Simulation summary

H<sub>2</sub>PO<sub>4</sub>⁻-mediated Ti–O bond scission in the TiO<sub>2</sub> model cluster Ti(OH)<sub>3</sub>-OTi(OH)<sub>3</sub> in water, 3 further explicit waters, etchant at 1 mol/L, a second alternative to the lowest path found, a path on which the metal first binds the new group | ωB97M-V/C-PCM//B3LYP-D4 (remark: this method missed its lab check; the metal has fewer neighbors than in many solids, so may react far more easily than its film; the metal may hold too few waters; ωB97M-V's barriers on metals are below measured ones; forms with a further bridge, which can be much lower, were left out) | overall free-energy barrier ΔG‡ (25 °C, largest climb from the reactants or any earlier minimum) 61.7 kJ/mol
the aqueous cleavage of the Si-Si bond of Si(OH)3-SiH2OH (a cluster model of silicon) by F⁻, 3 further explicit waters, etchant at 1 mol/L, associative path | DLPNO-CCSD(T)/CBS//B3LYP-D4 plus ωB97M-V/SMD solvation (remark: this method missed its lab check; a lower path may exist) | overall free-energy barrier ΔG‡ (25 °C, largest climb from the reactants or any earlier minimum) 62.9 kJ/mol | log10 k (Eyring, per bond, k in s⁻¹, 25 °C, 1 M etchant) 1.8
the aqueous cleavage of the Ge-Si bond of Ge(SiH3)(OH)2-SiH3 (a cluster model of SiGe) by HF with HCl, 3 further explicit waters, etchant at 1 mol/L, its parts already together, an alternative to the lowest path found, direct path with no adduct | PBE0-D3(BJ)/SMD//B3LYP-D4 (remark: this method missed its lab check; ωB97M-V's barriers for Ge and SiGe are far above those from measured etch rates) | overall free-energy barrier ΔG‡ (25 °C, largest climb from the reactants or any earlier minimum) 150.0 kJ/mol
the aqueous oxidation of the Si-H bond of SiH2(SiH3)-H (a cluster model of silicon) by H2O2, 3 further explicit waters, etchant at 1 mol/L, one-step oxidation | ωB97M-V/C-PCM//B3LYP-D4 (remark: this method missed its lab check) | overall free-energy barrier ΔG‡ (25 °C, largest climb from the reactants or any earlier minimum) 148.0 kJ/mol | log10 k (Eyring, per bond, k in s⁻¹, 25 °C, 1 M etchant) -13.1
Ge(OH)<sub>3</sub>-GeH<sub>3</sub> + H<sub>2</sub>O<sub>2</sub> reaction in water (Ge–Ge bond oxidation, Ge cluster model), microsolvated by 3 additional H2O, c(etchant) = 1 mol/L, oxidation in multiple steps | r2SCAN-D4/SMD//B3LYP-D4 (remark: this method missed its lab check; ωB97M-V's barriers for Ge and SiGe are far above those from measured etch rates) | overall free-energy barrier ΔG‡ (25 °C, largest climb from the reactants or any earlier minimum) 74.8 kJ/mol | log10 k (Eyring, per bond, k in s⁻¹, 25 °C, 1 M etchant) -0.3
aqueous-phase Si-Si bond-breaking reaction of HF<sub>2</sub>⁻ with Si(OSiH<sub>3</sub>)<sub>2</sub>(SiH<sub>3</sub>)-SiH<sub>3</sub> (a model compound for silicon underneath its native oxide layer), extra explicit waters: 3, etchant: 1 M, mechanism: associative | ωB97M-V/C-PCM//B3LYP-D4 (remark: this method missed its lab check; B3LYP-D4 and ωB97M-V disagree, so the saddle may be misplaced) | overall free-energy barrier ΔG‡ (25 °C, largest climb from the reactants or any earlier minimum) 60.8 kJ/mol | log10 k (Eyring, per bond, k in s⁻¹, 25 °C, 1 M etchant) 2.1
the aqueous cleavage of the Si-O bond of Si(OSiH3)3-OSiH3 (a cluster model of SiO2) by water (helped by H3PO4), 3 further explicit waters, etchant at 1 mol/L, an alternative to the lowest path found, associative path | r2SCAN-D4/SMD//B3LYP-D4 (remark: this method missed its lab check) | overall free-energy barrier ΔG‡ (25 °C, largest climb from the reactants or any earlier minimum) 87.9 kJ/mol
OH⁻-mediated Si–N bond scission in the SiCN model cluster Si(OH)<sub>3</sub>-N(CH<sub>3</sub>)<sub>2</sub> in water, 3 additional explicit H₂O, etchant at 1 mol L⁻¹, alternative pathway (direct, no adduct) rather than the lowest found | LC-ωPBE-D3(BJ)/SMD//B3LYP-D4 (remark: this method missed its lab check; ωB97M-V's Si-N barriers are far below those from measured etch rates) | overall free-energy barrier ΔG‡ (25 °C, largest climb from the reactants or any earlier minimum) 64.5 kJ/mol
the aqueous cleavage of the Sc-N bond of Sc(OH)2(H2O)-NHSc(OH)2(H2O) (a cluster model of ScN) by water, 3 further explicit waters, in pure water, hydrolysis | r2SCAN-D4/SMD//B3LYP-D4 (remark: this method missed its lab check; the metal has fewer neighbors than in many solids, so may react far more easily than its film; the metal may hold too few waters; ωB97M-V's barriers on metals are below measured ones; forms with a further bridge, which can be much lower, were left out) | overall free-energy barrier ΔG‡ (25 °C, largest climb from the reactants or any earlier minimum) 44.0 kJ/mol | log10 of the Eyring rate constant per bond (s⁻¹) in pure water at 25 °C 5.1
aqueous cleavage of the As-O bond of As(OH)2-OAs(OH)2 (a cluster model of the native oxide of a III-V compound of As) by HF, 3 additional explicit water molecules, 1 M etchant, direct pathway without adduct formation | LC-ωPBE-D3(BJ)/SMD//B3LYP-D4 (remark: this method missed its lab check) | overall free-energy barrier ΔG‡ (25 °C, largest climb from the reactants or any earlier minimum) 74.2 kJ/mol | log10 k (Eyring, per bond, k in s⁻¹, 25 °C, 1 M etchant) -0.2
reaction of H<sub>3</sub>PO<sub>4</sub> with Si(CH<sub>3</sub>)<sub>2</sub>(NH<sub>2</sub>)–NHSiH<sub>3</sub> (model compound for SiCN) that cleaves the Si–N linkage in aqueous solution, extra explicit waters: 3, etchant: 1 M, mechanism: associative | r2SCAN-D4/SMD//B3LYP-D4 (remark: this method missed its lab check; ωB97M-V's Si-N barriers are far below those from measured etch rates) | overall free-energy barrier ΔG‡ (25 °C, largest climb from the reactants or any earlier minimum) 31.9 kJ/mol | log10 k (Eyring, per bond, k in s⁻¹, 25 °C, 1 M etchant) 7.2
the aqueous oxidation of the Ge-Sn bond of GeH2(OH)-SnH3 (a cluster model of GeSn) by HO2⁻, 3 further explicit waters, etchant at 1 mol/L, an alternative to the lowest path found, multistep oxidation | r2SCAN-D4/SMD//B3LYP-D4 (remark: this method missed its lab check; rough, as a constrained structure stands in for a saddle) | overall free-energy barrier ΔG‡ (25 °C, largest climb from the reactants or any earlier minimum) 27.3 kJ/mol
Si-Si scission by F⁻(aq) (Si model cluster: SiH<sub>2</sub>(OH)-Si(OH)<sub>3</sub>), extra explicit waters: 3, etchant: 1 M, mechanism: associative | ωB97M-V/SMD//B3LYP-D4 (remark: this method missed its lab check) | overall free-energy barrier ΔG‡ (25 °C, largest climb from the reactants or any earlier minimum) 67.2 kJ/mol | log10 k (Eyring, per bond, k in s⁻¹, 25 °C, 1 M etchant) 1.0 | log_10 of the per-bond second-order Eyring rate constant (M⁻¹ s⁻¹) at 25 °C in the dilute limit 1.0
OH⁻-mediated Ga–Sb bond scission in the GaSb model cluster Ga(OH)<sub>2</sub>(H<sub>2</sub>O)-SbH<sub>2</sub> in water, 3 more waters included explicitly, 1 mol dm⁻³ etchant, proceeds by hydrolysis | LC-ωPBE-D3(BJ)/SMD//B3LYP-D4 (remark: this method missed its lab check; the metal has fewer neighbors than in many solids, so may react far more easily than its film; the metal may hold too few waters; ωB97M-V's barriers on metals are below measured ones) | overall free-energy barrier ΔG‡ (25 °C, largest climb from the reactants or any earlier minimum) 78.7 kJ/mol | log10 k (Eyring, per bond, k in s⁻¹, 25 °C, 1 M etchant) -1.0
H<sub>2</sub>SO<sub>4</sub>-aided reaction of Si(NH<sub>2</sub>)<sub>3</sub>-NHSiH<sub>3</sub> (SiN cluster model) with liquid water to break the Si-N bond, 3 additional explicit water molecules, 1 M preassociated etchant, associative pathway | ωB97M-V/SMD//B3LYP-D4 (remark: this method missed its lab check; probably overstates the barrier, as another protonated group would leave first; another path, with a much lower barrier, may be taken instead; ωB97M-V's Si-N barriers are far below those from measured etch rates) | overall free-energy barrier ΔG‡ (25 °C, largest climb from the reactants or any earlier minimum) 36.2 kJ/mol | base-10 logarithm of the per-bond Eyring rate in s⁻¹ at 25 °C and a pre-associated etchant concentration of 1 mol L⁻¹ 6.4
oxidative reaction of H<sub>2</sub>O<sub>2</sub> with the Ge–H bond of GeH(SiH<sub>3</sub>)F–H (a molecular model of SiGe) in aqueous medium, 1 M etchant plus 3 more explicit water molecules, one-step oxidation channel, not the lowest channel identified | r2SCAN-D4/SMD//B3LYP-D4 (remark: this method missed its lab check; ωB97M-V's barriers for Ge and SiGe are far above those from measured etch rates) | overall free-energy barrier ΔG‡ (25 °C, largest climb from the reactants or any earlier minimum) 89.5 kJ/mol